| Compound | Space group | System | Theory | Maximum persistent local magnetic moment along one axis in the paramagnetic state (DMFT) [μ_B] | Largest equal-time local moment ⟨m_z²⟩^(1/2) from dynamical mean-field theory (DMFT) [μ_B] |
|---|---|---|---|---|---|
| Ba2CrS4 | Pnma | double counting: following, kelvin: 600 | r²SCAN+DMFT at 600 K, paramagnetic | 1.94 | 2.42 |